Simulation summary

According to r²SCAN, SrIr₂SiAs [I4mm, #107] has an electrons per atom (filled shells, Ir 5d) of 8.1, a band centre from the Fermi level (filled shells, Ir 5d) of -3.75 eV, an electrons per atom (filled shells, Si 3p) of 2.9, a band centre from the Fermi level (filled shells, Si 3p) of -4.61 eV, an electrons per atom (filled shells, As 4s) of 1.7 and a band centre from the Fermi level (filled shells, As 4s) of -12.48 eV. According to r²SCAN+rVV10, Ra2SrN2 [P-3m1] has an electrons per atom (filled shells, N 2p) of 4.7 and a band centre from the Fermi level (filled shells, N 2p) of -0.53 eV. According to r²SCAN, Ni2MnGe [P4/mmm] has an electrons per atom (filled shells, Ni 3d) of 8.9, a band centre from the Fermi level (filled shells, Ni 3d) of -2.42 eV, an electrons per atom (filled shells, Mn 3d) of 5.6, a band centre from the Fermi level (filled shells, Mn 3d) of -3.19 eV, an electrons per atom (filled shells, Ge 4s) of 1.5 and a band centre from the Fermi level (filled shells, Ge 4s) of -9.88 eV. At the r²SCAN level, SrMgGaGe₂ [I4̄m2, #119] shows an electrons per atom (filled shells, Ge 4p) of 3.4 and a band centre from the Fermi level (filled shells, Ge 4p) of -2.76 eV. At the r²SCAN level, Zr₂Pt₂Bi [P4/mbm, #127] shows an electrons per atom (filled shells, Zr 4d) of 3.0, a band centre from the Fermi level (filled shells, Zr 4d) of -3.04 eV, an electrons per atom (filled shells, Pt 5d) of 8.9, a band centre from the Fermi level (filled shells, Pt 5d) of -4.10 eV, an electrons per atom (filled shells, Bi 6s) of 1.8 and a band centre from the Fermi level (filled shells, Bi 6s) of -11.48 eV. At the r²SCAN level, Ca₃LaIn₂ [Pmc2₁, #26] shows an electrons per atom (filled shells, In 5p) of 3.2 and a band centre from the Fermi level (filled shells, In 5p) of -1.05 eV. According to r²SCAN, CrPt₁₂Al₃ [P4/mmm, #123] has an electrons per atom (filled shells, Cr 3d) of 4.9, a band centre from the Fermi level (filled shells, Cr 3d) of -2.00 eV, an electrons per atom (filled shells, Pt 5d) of 8.9, a band centre from the Fermi level (filled shells, Pt 5d) of -3.66 eV, an electrons per atom (filled shells, Al 3p) of 2.1 and a band centre from the Fermi level (filled shells, Al 3p) of -5.09 eV. According to r²SCAN, CsAuH₄ [C2/c, #15] has an electrons per atom (filled shells, Cs 5p) of 6.0, a band centre from the valence band top (filled shells, Cs 5p) of -6.44 eV, an electrons per atom (filled shells, Au 5d) of 9.4, a band centre from the valence band top (filled shells, Au 5d) of -2.62 eV, an electrons per atom (filled shells, H 1s) of 1.3 and a band centre from the valence band top (filled shells, H 1s) of -1.47 eV. According to r²SCAN+rVV10, Mn₂HfSe₆ [C2/m, #12] has an electrons per atom (filled shells, Mn 3d) of 5.3, a band centre from the valence band top (filled shells, Mn 3d) of -3.79 eV, an electrons per atom (filled shells, Hf 5d) of 2.7, an electrons per atom (filled shells, Se 4p) of 4.5 and a band centre from the valence band top (filled shells, Se 4p) of -3.19 eV. According to r²SCAN+rVV10, Tl₆Br₃ClF₂ [C2/m, #12] has an electrons per atom (filled shells, Cl 3p) of 5.4, a band centre from the valence band top (filled shells, Cl 3p) of -2.68 eV, an electrons per atom (filled shells, F 2p) of 5.6 and a band centre from the valence band top (filled shells, F 2p) of -3.27 eV. At the r²SCAN level, Mn2GaC [R-3m] shows an electrons per atom (filled shells, C 2p) of 3.4 and a band centre from the Fermi level (filled shells, C 2p) of -5.32 eV. According to r²SCAN+U, CrVMoO₇ [P1̄, #2] has an electrons per atom (filled shells, Cr 3d) of 4.0, a band centre from the valence band top (filled shells, Cr 3d) of -2.24 eV, an electrons per atom (filled shells, V 3d) of 2.9, a band centre from the valence band top (filled shells, V 3d) of -4.00 eV, an electrons per atom (filled shells, Mo 4d) of 3.4 and a band centre from the valence band top (filled shells, Mo 4d) of -4.59 eV.